Ga₃CoLa₃Si₂ (P6̄2m) by r2SCAN → unsigned quadrupole coupling constant (QCC) of Co 64.2 MHz, highest ν_NQR(Co) 13.8 MHz, electric field gradient (EFG) V_zz at gallium nuclei -7.62 ×10²¹ V/m², asymmetry parameter η of the Ga EFG tensor 0.08, unsigned quadrupole coupling constant (QCC) of Ga 31.5 MHz, highest ν_NQR(Ga) 15.8 MHz
Re₂NaO₂F₆ (C2/m) by r2SCAN → unsigned quadrupole coupling constant (QCC) of Re 2625 MHz, highest ν_NQR(Re) 785 MHz
VMnSbO₆ (Pbcn) by r2SCAN+U → unsigned quadrupole coupling constant (QCC) of V 5.65 MHz, highest ν_NQR(V) 1.21 MHz, electric field gradient (EFG) V_zz at antimony nuclei -4.06 ×10²¹ V/m², asymmetry parameter η of the Sb EFG tensor 0.60, unsigned quadrupole coupling constant (QCC) of Sb 53.4 MHz, highest ν_NQR(Sb) 15.1 MHz
LaCa₂Ge₄ (Immm) by r2SCAN → unsigned quadrupole coupling constant (QCC) of La 33.9 MHz, highest ν_NQR(La) 7.25 MHz
NiTaTi (Fmmm) by r2SCAN → unsigned quadrupole coupling constant (QCC) of Ta 1291 MHz, highest ν_NQR(Ta) 259 MHz, electric field gradient (EFG) V_zz at nickel nuclei -2.90 ×10²¹ V/m², asymmetry parameter η of the Ni EFG tensor 0.30, unsigned quadrupole coupling constant (QCC) of Ni 11.3 MHz, highest ν_NQR(Ni) 5.76 MHz
MnNbTa (I4mm) by r2SCAN → unsigned quadrupole coupling constant (QCC) of Nb 11.8 MHz, highest ν_NQR(Nb) 1.96 MHz, electric field gradient (EFG) V_zz at manganese nuclei -0.48 ×10²¹ V/m², asymmetry parameter η of the Mn EFG tensor 0.00, unsigned quadrupole coupling constant (QCC) of Mn 3.82 MHz, highest ν_NQR(Mn) 1.15 MHz
Cs3KMo2S8 (P-3m1) by r2SCAN+rVV10 → unsigned quadrupole coupling constant (QCC) of Mo 1.09 MHz, highest ν_NQR(Mo) 0.328 MHz
Os₂CoRbO₈ (C2/m) by r2SCAN+U → unsigned quadrupole coupling constant (QCC) of Co 95.3 MHz, highest ν_NQR(Co) 20.0 MHz
Ga₃NiNb₂ (P6₃/mmc) by r2SCAN → unsigned quadrupole coupling constant (QCC) of Ni 5.16 MHz, highest ν_NQR(Ni) 2.58 MHz, electric field gradient (EFG) V_zz at gallium nuclei -5.71 ×10²¹ V/m², asymmetry parameter η of the Ga EFG tensor 0.73, unsigned quadrupole coupling constant (QCC) of Ga 23.6 MHz, highest ν_NQR(Ga) 12.8 MHz
CuPtMo₃N (P2₁3) by r2SCAN → unsigned quadrupole coupling constant (QCC) of Cu 9.47 MHz, highest ν_NQR(Cu) 4.74 MHz, electric field gradient (EFG) V_zz at nitrogen nuclei 0.38 ×10²¹ V/m², asymmetry parameter η of the N EFG tensor 0.00, unsigned quadrupole coupling constant (QCC) of N 0.188 MHz, highest ν_NQR(N) 0.141 MHz
GaBiO₃ (Pnma) by r2SCAN → unsigned quadrupole coupling constant (QCC) of Ga 1.40 MHz, highest ν_NQR(Ga) 0.799 MHz
Ga₂In₈Mg (Cmmm) by r2SCAN → unsigned quadrupole coupling constant (QCC) of Ga 5.04 MHz, highest ν_NQR(Ga) 2.54 MHz
Al₂Cu₅Mg (I4₁/amd) by r2SCAN → unsigned quadrupole coupling constant (QCC) of Al 0.984 MHz, highest ν_NQR(Al) 0.272 MHz
YbHCl (P4/nmm) by r2SCAN → unsigned quadrupole coupling constant (QCC) of Cl 3.06 MHz, highest ν_NQR(Cl) 1.53 MHz
BiNaSe₂ (R3̄m) by r2SCAN+rVV10 → unsigned quadrupole coupling constant (QCC) of Bi 24.4 MHz, highest ν_NQR(Bi) 4.06 MHz, electric field gradient (EFG) V_zz at selenium nuclei 0.197 ×10²¹ V/m², asymmetry parameter η of the Se EFG tensor 0.00
GaAg₆Mg (P4/mmm) by r2SCAN → unsigned quadrupole coupling constant (QCC) of Ga 2.59 MHz, highest ν_NQR(Ga) 1.29 MHz